Relaxed structures from a DFT study of Mn substituting for Si at the coincidence interface of tetragonal MoSi2(110) with Si-terminated 3C-SiC(111)

They can include metastable forms and reference structures, such as a clean host or a free molecule. Learned potentials proposed many of the starting structures, and made any amorphous part.

A periodic cell (C36MnMo24Si83, net moment 3.2 μB), relaxed in r2SCAN with the first 30 atoms held:
144
Lattice="9.0347 0 0 4.4959 7.8367 0 -0.4958 0.0552 24.0466" pbc="T T T"
Si 1.462 2.623 20.817
Si 4.448 2.596 20.824
Si 2.939 5.212 20.77
Si 4.48 7.847 20.835
Si 7.48 7.832 20.814
Si 10.461 7.825 20.773
Si 7.458 2.603 20.939
Si 5.952 5.205 20.933
Si 8.965 5.215 20.911
C 11.989 6.964 21.324
C 2.941 1.724 21.387
C 5.919 1.68 21.503
C 4.384 4.33 21.497
C 7.455 4.339 21.492
C 10.521 4.354 21.494
C 8.992 6.992 21.493
C 9.02 1.738 21.565
C 5.98 6.989 21.563
Si 11.907 6.914 23.203
Si 2.877 1.684 23.277
Si 9.576 2.962 23.502
Mo 2.838 4.301 23.549
Si 7.32 6.858 23.499
Mo 5.127 0.347 23.55
Mo 0.604 0.367 23.583
Si 7.329 1.659 23.645
Si 5.136 2.99 23.623
Si 5.071 5.556 23.643
Mo 7.377 4.29 23.733
Si 9.638 5.598 23.667
Si 2.207 0.95 1.708
Si 2.235 3.568 1.74
Si 4.484 7.5 1.712
Si 8.989 7.507 1.739
Si 6.727 0.929 1.774
Mo 4.473 2.262 1.778
Mo 8.999 2.265 1.813
Si 6.742 3.575 1.829
Si 4.437 4.88 1.774
Si 8.991 4.878 1.827
Mo 6.728 6.186 1.813
Mo 11.251 6.187 1.811
Mo 5.614 0.306 4.041
Si 3.358 1.613 4.012
Si 7.886 1.616 4.039
Si 5.596 2.908 4.021
Si 10.119 2.914 4.045
Mo 3.345 4.218 4.045
Si 5.611 5.536 4.035
Si 10.138 5.539 4.038
Si 7.851 6.83 4.04
Si 12.366 6.83 4.043
Mo 1.098 0.303 4.051
Mo 7.869 4.225 4.066
Mo 4.513 2.275 6.245
Si 2.194 0.938 6.276
Si 6.749 0.951 6.298
Mo 8.995 2.267 6.313
Si 2.236 3.554 6.338
Si 6.756 3.577 6.314
Si 4.463 4.872 6.305
Si 8.99 4.868 6.327
Mo 6.732 6.169 6.308
Mo 11.243 6.178 6.294
Si 4.47 7.485 6.315
Si 8.988 7.506 6.318
Mo 5.661 0.284 8.527
Mn 3.286 1.578 8.45
Si 5.583 2.9 8.514
Mo 3.332 4.257 8.542
Mo 1.032 0.269 8.605
Si 7.886 1.61 8.599
Mo 7.869 4.204 8.617
Si 5.603 5.53 8.583
Si 10.123 5.521 8.613
Si 7.837 6.832 8.571
Si 12.36 6.82 8.594
Si 10.103 2.873 8.663
Mo 4.465 2.28 10.615
Si 2.257 0.936 10.742
Si 8.981 7.511 10.71
Si 6.669 0.938 10.773
Si 4.462 4.861 10.767
Mo 6.704 6.168 10.801
Mo 11.24 6.17 10.761
Si 2.253 3.555 10.854
Si 6.694 3.572 10.87
Si 4.461 7.419 10.921
Mo 8.982 2.219 10.983
Si 8.988 4.902 10.983
Si 4.452 2.581 13.124
Si 2.91 5.245 13.195
Si 6.011 5.268 13.22
Si 7.392 7.752 13.197
Si 10.488 7.795 13.198
Si 1.427 2.641 13.252
Si 7.479 2.669 13.276
Si 8.963 5.182 13.3
Si 4.453 7.839 13.317
C 2.932 1.703 13.806
C 5.979 1.727 13.835
C 4.46 4.352 13.801
C 8.955 6.957 13.844
C 8.971 1.757 13.909
C 10.484 4.352 13.938
C 11.982 6.972 13.923
C 7.459 4.366 13.977
C 5.925 6.97 13.982
Si 2.947 1.727 15.723
Si 4.46 4.352 15.731
Si 5.975 1.739 15.753
Si 8.977 1.752 15.821
Si 10.478 4.345 15.8
Si 7.46 4.353 15.828
Si 5.946 6.964 15.834
Si 8.956 6.961 15.762
Si 11.979 6.965 15.806
C 1.456 0.879 16.427
C 4.457 0.87 16.375
C 7.474 0.874 16.429
C 2.959 3.463 16.382
C 5.954 3.475 16.427
C 4.445 6.079 16.433
C 10.461 6.092 16.41
C 8.969 3.485 16.462
C 7.462 6.093 16.453
Si 1.459 0.875 18.306
Si 4.46 0.866 18.273
Si 7.478 0.87 18.318
Si 2.955 3.47 18.276
Si 5.96 3.476 18.335
Si 4.449 6.085 18.315
Si 7.458 6.079 18.344
Si 10.46 6.086 18.294
Si 8.96 3.481 18.351
C 1.442 2.614 18.94
C 4.455 2.6 18.935
C 2.936 5.21 18.897
C 4.461 7.838 18.943
C 7.457 7.824 18.934
C 10.459 7.83 18.898
C 7.462 2.59 19.005
C 5.94 5.221 18.999
C 8.973 5.223 18.993

A slab (C36MnMo24Si83, net moment 11.6 μB), relaxed in r2SCAN with the first 30 atoms held:
144
Lattice="9.0347 0 0 4.4959 7.8367 0 0 0 34.61" pbc="T T F"
Si 11.976 5.209 14.015
Si 10.463 7.821 14.015
Si 9.02 0.008 14.079
Si 4.449 2.593 14.068
Si 10.499 2.619 14.06
Si 7.482 7.828 14.06
Si 7.46 2.6 14.18
Si 5.953 5.201 14.18
Si 8.967 5.21 14.155
C 2.943 1.721 14.632
C 11.991 6.961 14.568
C 5.921 1.676 14.744
C 4.386 4.327 14.744
C 7.457 4.336 14.736
C 10.523 4.35 14.737
C 8.995 6.988 14.737
C 9.022 1.736 14.808
C 5.981 6.987 14.808
Si 11.908 6.913 16.448
Si 2.877 1.683 16.521
Si 9.576 2.962 16.745
Si 7.32 6.857 16.745
Mo 5.128 0.347 16.794
Mo 0.604 0.366 16.828
Mo 2.838 4.3 16.794
Si 7.329 1.659 16.888
Si 5.136 2.991 16.867
Si 5.072 5.556 16.888
Si 9.637 5.598 16.912
Mo 7.377 4.289 16.978
Si 4.469 2.605 6.505
Si 7.476 2.604 6.509
Si 10.484 2.603 6.497
Si 5.964 5.213 6.509
Si 8.971 5.212 6.506
Si 11.987 5.213 6.515
Si 7.46 7.823 6.497
Si 10.472 7.828 6.515
Si 13.486 7.827 6.512
C 2.959 1.731 7.111
C 5.972 1.733 7.138
C 8.983 1.733 7.132
C 4.461 4.343 7.138
C 7.469 4.342 7.14
C 10.478 4.34 7.128
C 5.959 6.954 7.132
C 8.965 6.954 7.128
C 11.98 6.955 7.132
Si 2.959 1.73 9.01
Si 5.973 1.734 9.038
Si 8.982 1.734 9.032
Si 4.462 4.343 9.038
Si 7.467 4.341 9.04
Si 10.474 4.339 9.028
Si 5.959 6.953 9.032
Si 8.961 6.951 9.028
Si 11.979 6.955 9.033
C 4.46 0.86 9.647
C 2.951 3.466 9.647
C 10.469 6.08 9.649
C 1.459 0.862 9.651
C 7.481 0.861 9.663
C 5.968 3.473 9.685
C 8.97 3.472 9.678
C 4.455 6.086 9.663
C 7.46 6.077 9.678
Si 1.461 0.863 11.542
Si 4.463 0.858 11.535
Si 2.951 3.469 11.535
Si 10.466 6.078 11.539
Si 7.483 0.861 11.558
Si 5.969 3.474 11.591
Si 8.961 3.473 11.582
Si 4.456 6.087 11.558
Si 7.458 6.069 11.582
C 11.978 5.209 12.14
C 10.464 7.822 12.14
C 4.457 2.598 12.178
C 7.468 2.582 12.243
C 10.475 2.604 12.176
C 5.942 5.217 12.243
C 8.975 5.215 12.227
C 7.457 7.815 12.176
C 13.499 7.835 12.183
Si 1.712 1.008 19
Si 10.775 3.627 19.029
Si 8.493 7.566 19.028
Si 13.023 7.559 19.005
Si 6.229 0.986 19.064
Mo 3.977 2.319 19.073
Mo 8.502 2.323 19.102
Si 6.242 3.632 19.122
Si 3.941 4.937 19.064
Si 8.493 4.935 19.118
Mo 6.232 6.243 19.102
Mo 10.754 6.245 19.1
Mo 0.603 0.365 21.337
Mo 5.116 0.366 21.337
Si 2.863 1.676 21.315
Si 7.387 1.676 21.324
Si 5.091 2.966 21.325
Si 9.623 2.971 21.327
Mo 2.85 4.28 21.337
Si 5.113 5.597 21.325
Si 9.643 5.6 21.321
Si 7.348 6.892 21.328
Si 11.873 6.892 21.33
Mo 7.366 4.284 21.358
Si 1.722 1.014 23.586
Si 6.242 1.016 23.584
Mo 3.984 2.323 23.59
Mo 8.502 2.324 23.588
Si 6.24 3.632 23.602
Si 10.768 3.636 23.605
Si 3.97 4.932 23.597
Si 8.491 4.935 23.597
Mo 6.228 6.241 23.596
Mo 10.752 6.245 23.591
Si 8.494 7.553 23.587
Si 13.012 7.551 23.595
Mo 0.603 0.371 25.832
Mo 5.119 0.365 25.819
Mo 2.838 4.277 25.829
Mo 7.372 4.281 25.833
Si 2.873 1.676 25.87
Si 7.387 1.678 25.857
Si 5.092 2.987 25.896
Si 9.627 2.976 25.878
Si 5.11 5.593 25.917
Si 9.636 5.602 25.872
Si 7.344 6.887 25.858
Si 11.878 6.875 25.896
Mo 4.001 2.288 28.043
Mo 8.508 2.328 28.013
Mo 6.259 6.258 28.043
Mo 10.727 6.275 28.043
Si 1.697 1.024 28.085
Si 6.251 1.02 28.07
Si 6.263 3.647 28.142
Si 8.484 4.905 28.086
Si 8.516 7.565 28.064
Si 13.031 7.561 28.141
Si 10.818 3.665 28.151
Mn 3.992 4.945 28.365

A slab (C36MnMo24Si83, net moment 11.9 μB), relaxed in r2SCAN with the first 30 atoms held:
144
Lattice="9.0347 0 0 4.4959 7.8367 0 0 0 34.61" pbc="T T F"
Si 11.976 5.209 14.015
Si 10.463 7.821 14.015
Si 9.02 0.008 14.079
Si 4.449 2.593 14.068
Si 10.499 2.619 14.06
Si 7.482 7.828 14.06
Si 7.46 2.6 14.18
Si 5.953 5.201 14.18
Si 8.967 5.21 14.155
C 2.943 1.721 14.632
C 11.991 6.961 14.568
C 5.921 1.676 14.744
C 4.386 4.327 14.744
C 7.457 4.336 14.736
C 10.523 4.35 14.737
C 8.995 6.988 14.737
C 9.022 1.736 14.808
C 5.981 6.987 14.808
Si 11.908 6.913 16.448
Si 2.877 1.683 16.521
Si 9.576 2.962 16.745
Si 7.32 6.857 16.745
Mo 5.128 0.347 16.794
Mo 0.604 0.366 16.828
Mo 2.838 4.3 16.794
Si 7.329 1.659 16.888
Si 5.136 2.991 16.867
Si 5.072 5.556 16.888
Si 9.637 5.598 16.912
Mo 7.377 4.289 16.978
Si 4.469 2.605 6.505
Si 7.476 2.604 6.509
Si 10.484 2.603 6.497
Si 5.964 5.213 6.509
Si 8.971 5.212 6.506
Si 11.987 5.213 6.515
Si 7.46 7.823 6.497
Si 10.472 7.828 6.515
Si 13.486 7.827 6.512
C 2.959 1.731 7.111
C 5.972 1.733 7.138
C 8.983 1.733 7.132
C 4.461 4.343 7.138
C 7.469 4.342 7.14
C 10.478 4.34 7.128
C 5.958 6.955 7.132
C 8.965 6.954 7.128
C 11.98 6.955 7.132
Si 2.959 1.73 9.01
Si 5.973 1.734 9.038
Si 8.982 1.734 9.032
Si 4.462 4.343 9.038
Si 7.467 4.341 9.039
Si 10.474 4.339 9.028
Si 5.959 6.953 9.032
Si 8.961 6.951 9.028
Si 11.979 6.955 9.033
C 4.46 0.86 9.647
C 2.951 3.466 9.647
C 10.469 6.08 9.649
C 1.459 0.862 9.651
C 7.481 0.861 9.663
C 5.968 3.473 9.685
C 8.97 3.472 9.678
C 4.455 6.086 9.663
C 7.46 6.077 9.678
Si 1.461 0.863 11.542
Si 4.463 0.858 11.535
Si 2.951 3.469 11.535
Si 10.466 6.078 11.539
Si 7.483 0.861 11.558
Si 5.969 3.474 11.59
Si 8.961 3.474 11.582
Si 4.456 6.087 11.558
Si 7.458 6.069 11.582
C 11.978 5.209 12.14
C 10.464 7.823 12.14
C 4.457 2.598 12.178
C 7.468 2.582 12.242
C 10.475 2.604 12.176
C 5.941 5.218 12.242
C 8.975 5.215 12.227
C 7.457 7.815 12.176
C 13.499 7.835 12.183
Si 1.71 1.007 18.998
Si 10.773 3.625 19.029
Si 8.491 7.565 19.029
Si 13.022 7.559 19.005
Si 6.228 0.985 19.064
Mo 3.975 2.319 19.07
Mo 8.501 2.322 19.102
Si 6.242 3.632 19.119
Si 3.94 4.937 19.064
Si 8.493 4.935 19.117
Mo 6.23 6.243 19.102
Mo 10.753 6.244 19.101
Mo 0.601 0.364 21.341
Mo 5.114 0.365 21.335
Si 2.858 1.672 21.311
Si 7.384 1.674 21.322
Si 5.09 2.964 21.317
Si 9.622 2.971 21.329
Mo 2.847 4.279 21.335
Si 5.112 5.596 21.322
Si 9.639 5.599 21.323
Si 7.351 6.893 21.329
Si 11.869 6.891 21.331
Mo 7.367 4.283 21.355
Si 1.718 1.011 23.607
Si 6.242 1.011 23.586
Mo 3.997 2.331 23.566
Mo 8.491 2.33 23.589
Si 6.243 3.632 23.595
Si 10.773 3.616 23.614
Si 3.969 4.935 23.586
Si 8.492 4.935 23.594
Mo 6.231 6.23 23.589
Mo 10.746 6.24 23.591
Si 8.483 7.569 23.614
Si 13.009 7.551 23.589
Mo 0.557 0.339 25.85
Mo 5.16 0.343 25.841
Mo 2.851 4.33 25.841
Mo 7.355 4.276 25.846
Mn 2.828 1.654 25.889
Si 7.382 1.678 25.875
Si 5.061 2.947 25.86
Si 9.615 2.949 25.872
Si 5.115 5.593 25.875
Si 9.629 5.593 25.877
Si 7.328 6.898 25.872
Si 11.862 6.887 25.873
Mo 8.489 2.328 28.045
Mo 6.23 6.23 28.045
Mo 10.739 6.236 28.046
Si 1.698 1 28.098
Si 6.221 0.99 28.11
Mo 4.003 2.335 28.059
Si 6.273 3.65 28.101
Si 10.791 3.623 28.068
Si 3.941 4.929 28.11
Si 8.469 4.921 28.112
Si 8.498 7.582 28.068
Si 13.022 7.558 28.112

A slab (C36MnMo24Si83, net moment 7.7 μB), relaxed in r2SCAN with the first 30 atoms held:
144
Lattice="9.0347 0 0 4.4959 7.8367 0 0 0 34.61" pbc="T T F"
Si 11.976 5.209 14.015
Si 10.463 7.821 14.015
Si 9.02 0.008 14.079
Si 4.449 2.593 14.068
Si 10.499 2.619 14.06
Si 7.482 7.828 14.06
Si 7.46 2.6 14.18
Si 5.953 5.201 14.18
Si 8.967 5.21 14.155
C 2.943 1.721 14.632
C 11.991 6.961 14.568
C 5.921 1.676 14.744
C 4.386 4.327 14.744
C 7.457 4.336 14.736
C 10.523 4.35 14.737
C 8.995 6.988 14.737
C 9.022 1.736 14.808
C 5.981 6.987 14.808
Si 11.908 6.913 16.448
Si 2.877 1.683 16.521
Si 9.576 2.962 16.745
Si 7.32 6.857 16.745
Mo 5.128 0.347 16.794
Mo 0.604 0.366 16.828
Mo 2.838 4.3 16.794
Si 7.329 1.659 16.888
Si 5.136 2.991 16.867
Si 5.072 5.556 16.888
Si 9.637 5.598 16.912
Mo 7.377 4.289 16.978
Mn 4.461 4.361 4.67
Si 4.473 2.639 6.478
Si 7.463 2.607 6.498
Si 10.501 2.608 6.482
Si 2.998 5.201 6.514
Si 5.918 5.197 6.524
Si 8.973 5.213 6.503
Si 7.461 7.827 6.501
Si 10.475 7.832 6.521
Si 13.486 7.812 6.48
C 2.969 1.734 7.102
C 5.967 1.736 7.131
C 8.986 1.733 7.09
C 7.46 4.349 7.118
C 10.49 4.348 7.108
C 5.959 6.949 7.119
C 8.966 6.954 7.125
C 11.981 6.951 7.123
C 4.459 4.333 7.265
Si 2.962 1.733 9.003
Si 5.971 1.737 9.033
Si 8.983 1.733 9.009
Si 7.463 4.343 9.032
Si 10.48 4.34 9.019
Si 5.957 6.95 9.028
Si 8.962 6.952 9.026
Si 11.982 6.952 9.029
Si 4.461 4.339 9.095
C 1.458 0.862 9.638
C 4.461 0.86 9.644
C 10.47 6.079 9.645
C 7.484 0.862 9.651
C 2.942 3.46 9.666
C 5.977 3.469 9.705
C 8.97 3.472 9.659
C 4.455 6.093 9.683
C 7.46 6.077 9.673
Si 1.459 0.863 11.536
Si 4.463 0.859 11.533
Si 2.946 3.466 11.543
Si 10.467 6.078 11.537
Si 7.485 0.861 11.552
Si 5.974 3.471 11.599
Si 8.961 3.472 11.574
Si 4.456 6.092 11.567
Si 7.457 6.069 11.58
C 11.978 5.209 12.143
C 10.466 7.823 12.137
C 9.003 0.002 12.186
C 4.457 2.598 12.181
C 7.472 2.581 12.244
C 10.471 2.602 12.178
C 5.942 5.218 12.246
C 8.975 5.214 12.223
C 7.457 7.815 12.173
Si 1.711 1.008 19.001
Si 10.774 3.627 19.028
Si 8.492 7.565 19.029
Si 13.023 7.559 19.005
Si 6.229 0.986 19.064
Mo 3.976 2.319 19.072
Mo 8.501 2.323 19.101
Si 6.241 3.631 19.122
Si 3.942 4.938 19.064
Si 8.493 4.935 19.119
Mo 6.232 6.243 19.102
Mo 10.754 6.245 19.099
Mo 0.603 0.364 21.336
Mo 5.115 0.366 21.336
Si 2.863 1.676 21.316
Si 7.384 1.674 21.323
Si 5.09 2.966 21.328
Si 9.623 2.971 21.327
Mo 2.849 4.28 21.334
Si 5.113 5.597 21.325
Si 9.642 5.6 21.322
Si 7.348 6.892 21.33
Si 11.872 6.892 21.332
Mo 7.365 4.285 21.358
Si 1.724 1.014 23.583
Si 6.238 1.014 23.591
Mo 3.987 2.317 23.587
Mo 8.498 2.322 23.579
Si 6.237 3.631 23.607
Si 10.77 3.638 23.608
Si 3.97 4.933 23.585
Si 8.492 4.937 23.594
Mo 6.227 6.24 23.6
Mo 10.749 6.251 23.587
Si 13.009 7.55 23.599
Si 8.493 7.553 23.597
Mo 0.603 0.374 25.824
Mo 5.118 0.365 25.837
Si 9.624 2.975 25.845
Mo 2.827 4.271 25.793
Mo 7.374 4.28 25.825
Si 2.877 1.681 25.881
Si 7.379 1.674 25.851
Si 5.083 3.001 25.908
Si 5.1 5.588 25.915
Si 9.642 5.604 25.883
Si 7.334 6.881 25.882
Si 11.885 6.861 25.908
Mo 8.523 2.337 27.982
Si 10.776 3.642 28.042
Mo 6.22 6.236 28.044
Si 1.696 1.024 28.084
Si 6.274 1.035 28.082
Mo 4.008 2.31 28.055
Si 6.297 3.614 28.121
Si 8.482 4.906 28.084
Mo 10.749 6.272 28.056
Si 8.496 7.554 28.069
Si 13.019 7.608 28.12
